First-principles data

| crystal | symmetry | method | net magnetic moment μ [μ_B/atom] |
|---|---|---|---|
| ErAgOS | I4̄m2, tetragonal | r2SCAN meta-GGA | 0.72 |
| VMoO5 | P4/n | r2SCAN meta-GGA | 0.14 |